Simulation summary

* amorphous HfO2 surface bearing 6.7 OH groups per nm², reaction O-H* + LaCp3 → O-La(C5H5)2* + CpH (LaCp3 = tris(cyclopentadienyl)lanthanum) at a full inhibitor layer of aniline (bound by aniline + OH* → C6H6N* + H2O; 4.2 per nm²), less one molecule per cell,, surface cell area 1.19 nm²: r2SCAN+rVV10 (remark: not checked against measurements; a surface atom is drawn up, over an unknown barrier; one patch of a glass that a learned potential made) final-state energy with products adsorbed, relative to reactants at infinite separation 0.60 eV, reaction energy from the separated reactants to the separated products 0.42 eV
* bare TaN(100) (cubic, distorted), reaction BuSH → SH* + C4H9* (BuSH = butanethiol), surface cell area 1.54 nm²: r2SCAN+rVV10 (remark: not checked against measurements; a structure isn't fully relaxed; the ideal slab's distortion is peculiar to this cell) reaction energy from the separated reactants to the adsorbed products, with the surface annealed -3.07 eV
* hydroxylated m-ZrO2(-111) with 4.5 bridging OH/nm², reaction O-H* + Ru(EtCp)(dmpd) → O-Ru(EtCp)* + Hdmpd (Ru(EtCp)(dmpd) = (2,4-dimethylpentadienyl)(ethylcyclopentadienyl)ruthenium), surface cell area 1.33 nm²: rev-vdW-DF2//r2SCAN+rVV10 (remark: not checked against measurements) final-state energy with products adsorbed, relative to reactants at infinite separation -0.33 eV, reaction energy from the separated reactants to the separated products 0.43 eV, desorption energy E_des of the gas-phase product 0.76 eV
* clean tungsten (110) surface, reaction AlMe2(OiPr) → AlC4H10O* + CH3* (AlMe2(OiPr) = isopropoxodimethylaluminium) at a full inhibitor layer of aniline (bound by aniline → C6H6N* + ½ H2; 2.7 per nm²), surface cell area 1.48 nm²: r2SCAN+rVV10 (remark: not checked against measurements; the inhibitors move aside, over an unknown barrier) final-state energy with products adsorbed, relative to reactants at infinite separation -0.56 eV
* amorphous SiO2 surface bearing 4.1 OH groups per nm², reaction [C4H12NSi]* + Mo(MeCp)(CO)2(NO) → [C4H12NSi]Mo(MeCp)(CO)(NO)* + CO (Mo(MeCp)(CO)2(NO) = dicarbonyl(methylcyclopentadienyl)(nitrosyl)molybdenum) at a full inhibitor layer of bis(dimethylamino)dimethylsilane (bound by SiMe2(NMe2)2 + H* → SiC4H12N* + C2H7N; 2.1 per nm²), less one molecule per cell,, surface cell area 1.45 nm²: ωB97M-V//r2SCAN+rVV10 (remark: not checked against measurements; one patch of a glass that a learned potential made; the reference layer relaxed to a lower form; the slab has a lower form) final-state energy with products adsorbed, relative to reactants at infinite separation 0.51 eV, reaction energy from the separated reactants to the separated products 0.51 eV
* clean TiN(100), reaction Si2Cl6 → Si(SiCl3)Cl2* + Cl* at a full inhibitor layer of butanethiol (bound by BuSH → C4H9S* + ½ H2; 5.6 per nm²), less one molecule per cell,, surface cell area 1.78 nm²: optB88-vdW//r2SCAN+rVV10 (remark: not checked against measurements; a product has no bond to the surface, and might desorb; includes a rearrangement of the surface; other bonds change too; the inhibitors move aside, over an unknown barrier; the reference layer relaxed to a lower form) final-state energy with products adsorbed, relative to reactants at infinite separation -0.21 eV
* clean molybdenum (110) surface, reaction MoF6 → MoF4* + F* + F* at a full inhibitor layer of ethanol (bound by EtOH → C2H5O* + ½ H2; 5.9 per nm²), surface cell area 1.54 nm²: rev-vdW-DF2//r2SCAN+rVV10 (remark: not checked against measurements; the inhibitors move aside, over an unknown barrier) final-state energy with products adsorbed, relative to reactants at infinite separation -3.00 eV
* amorphous MoO3 with an OH density of 4.1 nm⁻², as a model of native Mo oxide, reaction C2H3O2* + H2O → AcOH + OH* at a full inhibitor layer of acetic acid (bound by AcOH + OH* → C2H3O2* + H2O; 4.1 per nm²), surface cell area 1.46 nm²: ωB97M-V//r2SCAN+rVV10 (remark: r2SCAN+rVV10 missed its lab check on layers' densities and losses; one patch of a glass that a learned potential made) reaction energy from the separated reactants to the separated products -0.20 eV
* clean ruthenium (0001) surface, reaction C4H11O3Si* + H2O → Si(nBu)(OH)3 + OH* at a full inhibitor layer of butyltrihydroxysilane (bound by Si(nBu)(OH)3 → SiC4H11O3* + ½ H2; 5.1 per nm²), surface cell area 1.57 nm²: r2SCAN+rVV10 (remark: this method missed its lab check on layers' densities and losses) reaction energy from the separated reactants to the separated products 1.35 eV
* La2O3(0001) (hexagonal, hydroxylated, 10.0 OH/nm²), reaction MoO2Cl2 → MoO2Cl* + Cl*, surface cell area 1.20 nm²: HSE06-D3(BJ)//r2SCAN+rVV10 (remark: not checked against measurements; other bonds change too; the product is barely a minimum; the slab has a lower form; the surface has many forms, and lower ones may exist) final-state energy with products adsorbed, relative to reactants at infinite separation -3.28 eV
* clean copper (111) surface, reaction Ru(tmm)(CO)3 → Ru(tmm)(CO)2* + CO* (Ru(tmm)(CO)3 = tricarbonyl(trimethylenemethane)ruthenium) at a full inhibitor layer of butanoic acid (bound by nPrCOOH → C4H7O2* + ½ H2; 6.1 per nm²), surface cell area 1.48 nm²: optB88-vdW//r2SCAN+rVV10 (remark: not checked against measurements; a product has no bond to the surface, and might desorb; a surface atom is drawn up, over an unknown barrier; the inhibitors move aside, over an unknown barrier) final-state energy with products adsorbed, relative to reactants at infinite separation 2.01 eV
* hydrogen-terminated silicon (110) surface with one H atom on each topmost Si, reaction Si-H* + GeCl4 → Si-GeCl3* + HCl, surface cell area 1.25 nm²: optB88-vdW//r2SCAN+rVV10 (remark: not checked against measurements) final-state energy with products adsorbed, relative to reactants at infinite separation -0.41 eV, reaction energy from the separated reactants to the separated products -0.11 eV, desorption energy E_des of the gas-phase product 0.30 eV
* amorphous Si2N2O (1.7 NH2/nm², 3.4 OH/nm², 3.4 NH/nm²), reaction O-H* + Hf(MeCp)2Me(OMe) → O-Hf(MeCp)2Me* + MeOH (Hf(MeCp)2Me(OMe) = methoxo(methyl)bis(methylcyclopentadienyl)hafnium), surface cell area 1.18 nm²: rev-vdW-DF2//r2SCAN+rVV10 (remark: not checked against measurements; its edge-sharing tetrahedra may be unusually reactive; one patch of a glass that a learned potential made; the slab has a lower form) final-state energy with products adsorbed, relative to reactants at infinite separation -0.55 eV, reaction energy from the separated reactants to the separated products -0.51 eV, desorption energy E_des of the gas-phase product 0.04 eV
* wurtzite CoO(0001) with 5.7 bridging OH per nm² (a model of cobalt's native oxide), reaction O-H* + HfCp(NMe2)3 → O-Hf(NMe2)3* + CpH (HfCp(NMe2)3 = (cyclopentadienyl)tris(dimethylamido)hafnium), 1.40 nm² cell: rev-vdW-DF2//r2SCAN+rVV10 (remark: not checked against measurements; this method nearly closes the oxide's gap) final-state energy with products adsorbed, relative to reactants at infinite separation -1.70 eV, reaction energy from the separated reactants to the separated products -1.31 eV, desorption energy E_des of the gas-phase product 0.39 eV
* amorphous Si3N4 with 4.3 F and 4.3 NH per nm², reaction F* + Hf(NEtMe)4 → NEtMe* + HfF(NEtMe)3 (Hf(NEtMe)4 = tetrakis(ethylmethylamido)hafnium), 1.16 nm² cell: HSE06-D3(BJ)//r2SCAN+rVV10 (remark: not checked against measurements; its edge-sharing tetrahedra may be unusually reactive; one patch of a glass that a learned potential made; the slab has a lower form) final-state energy with products adsorbed, relative to reactants at infinite separation -1.68 eV, reaction energy from the separated reactants to the separated products -0.56 eV, desorption energy E_des of the gas-phase product 1.12 eV
* clean platinum (111) surface, reaction C4H7O* + H2O → butanal + OH* at a full inhibitor layer of butanal (bound by butanal → C4H7O* + ½ H2; 5.4 per nm²), surface cell area 1.67 nm²: optB88-vdW//r2SCAN+rVV10 (remark: r2SCAN+rVV10 missed its lab check on layers' densities and losses; other bonds change too) reaction energy from the separated reactants to the separated products 1.92 eV, desorption energy E_des of the gas-phase product 1.04 eV
* GaN(0001) fully covered by OH and H2O in a 3:1 ratio, one per top Ga site, reaction O-H* + Hf(NMe2)4 → O-Hf(NMe2)3* + HNMe2 (with further changes of bonds; Hf(NMe2)4 = tetrakis(dimethylamido)hafnium), surface cell area 1.05 nm²: r2SCAN+rVV10 (remark: not checked against measurements; other bonds change too; the polar slab has an unscreened field; the slab has a lower form) reaction energy from the separated reactants to the separated products -4.04 eV
* rutile SnO2(110) terminated by 4.7 terminal and 4.7 bridging OH groups per nm², reaction O-H* + HfCp(NMe2)3 → O-Hf(NMe2)3* + CpH (with further changes of bonds; HfCp(NMe2)3 = (cyclopentadienyl)tris(dimethylamido)hafnium), surface cell area 1.29 nm²: r2SCAN+rVV10 (remark: not checked against measurements; other bonds change too; sensitive to the slab's thickness) reaction energy from the separated reactants to the separated products -1.58 eV
* bare WC(0001), W termination, reaction Ru(dmbd)(CO)3 → Ru(dmbd)(CO)2* + CO* (Ru(dmbd)(CO)3 = tricarbonyl(2,3-dimethylbutadiene)ruthenium), surface cell area 0.88 nm²: r2SCAN+rVV10 (remark: not checked against measurements; other bonds change too) reaction energy from the separated reactants to the adsorbed products, with the surface annealed -5.33 eV
* Si0.5Ge0.5(100) carrying OH on the Si and H on the Ge of each dimer, alternately on either side of the row, reaction Ge-H* + Hf(NMe2)4 → Ge-Hf(NMe2)3* + HNMe2 (Hf(NMe2)4 = tetrakis(dimethylamido)hafnium), surface cell area 1.22 nm²: HSE06-D3(BJ)//r2SCAN+rVV10 (remark: not checked against measurements; one random arrangement of the alloy) final-state energy with products adsorbed, relative to reactants at infinite separation -1.51 eV, reaction energy from the separated reactants to the separated products -0.65 eV, overall reaction energy, separated reactants to separated products (annealed surface) -0.82 eV, desorption energy E_des of the gas-phase product 0.86 eV
* Mo(cht)(CO)3-dosed a-Ta2O5, 4.7 OH/nm², i.e. Mo(cht)(CO)3 → Mo(cht)(CO)2* + CO, reaction Mo(cht)(CO)2* + H2 → MoH(CO)2(cht·H)* (with further changes of bonds), surface cell area 1.27 nm²: optB88-vdW//r2SCAN+rVV10 (remark: not checked against measurements; one patch of a glass that a learned potential made; other bonds change too; the slab has a lower form) final-state energy with products adsorbed, relative to reactants at infinite separation 0.54 eV
* Ge(100)-(2×1), with one H on each dimer atom, reaction Ru(tmm)(CO)3 → Ru(tmm)(CO)2* + CO (Ru(tmm)(CO)3 = tricarbonyl(trimethylenemethane)ruthenium), 1.28 nm² cell: ωB97M-V//r2SCAN+rVV10 (remark: not checked against measurements) final-state energy with products adsorbed, relative to reactants at infinite separation 0.11 eV, reaction energy from the separated reactants to the separated products 0.23 eV, desorption energy E_des of the gas-phase product 0.12 eV